Compound, Symmetry, Case, Method, Remark, Result, expt.
NbVGe2Sb2, P4mm, "Zr substituting for Nb, 1 in 4", HSE06, doubtful: it includes the strain energy of another functional's geometry, energy of substitution -0.48 eV, -
HfTiMnRh, P4mm, -, vdW-DF2, doubtful: it includes the strain energy of another functional's geometry, E_f -0.57 eV/atom, -
IrPt2(10-10) surface, P-3m1, 16.7 Å thick, MS0, -, density of states within about 0.2 eV of the Fermi energy 1.416 states/eV per atom, -
MoNi2Cu, P4/mmm, -, r2SCAN, -, density of states within about 0.4 eV of the Fermi energy 0.778 states/eV per atom, -
CuSn2Sb3, Cc, "substitutional Ga impurity at the Sn site (site 2 of 2), site fraction 1/12", r2SCAN, -, energy of substitution -0.39 eV, -
LaCrCl6, Fm-3m, -, r2SCAN, -, average volume per atom 33.5 Å³ per atom, -
Mn2FeAl3, P4/mmm, "(110) surface, 8.0 Å film", HLE17, doubtful, work function 5.16 eV, -
La2CuZnSi2, P-6m2, "neutral Si-on-Cu antisite defect, 24-atom supercell", TM, -, density of states within about 0.4 eV of the Fermi energy 0.567 states/eV per atom, -
Ga2PAs(11-20) surface, R-3m, 9.8 Å thick, HSE06, -, electron affinity (EA) 3.99 eV, -
Hf3PtS8, P2/m, -, rVV10, -, E_f -1.35 eV/atom, -
TiNi4(110) surface, I4/m, 11.9 Å thick, HSE06, doubtful: it includes the strain energy of another functional's geometry, surface energy per unit area 2.33 J/m², -
CsLiMgS2, C2/m, "P substituting for S (5-fold site), 1 in 12", GW (G0W0 from HSE06), -, calculated ε(lowest unoccupied) − ε(highest occupied) 2.520 eV, -
Co2Pt3, Fmmm, -, r2SCAN, -, lattice constant a 3.818 Å; cell length b 3.819 Å; lattice constant c 18.86 Å; mass density 16.98 g cm⁻³; mean NN distance 2.628 Å; Pt–neighbour distance averaged over the 12 closest atoms 2.710 Å, -
SrCuTaS4(010) surface, P21/m, 8.3 Å thick, HSE06, -, surface energy per unit area 0.12 J/m², -
Mo (molybdenum), Pm-3n, "(001) facet, 10.6 Å thick", HSE06, -, work function 4.13 eV, "Mo (Im-3m): work function = 4.4 eV (single crystal, (001) face)"
HfCuGaAl, Pmmm, "neutral H in an interstitial position, 32-atom supercell", r2SCAN, -, largest atomic shift in the host crystal 0.247 Å, -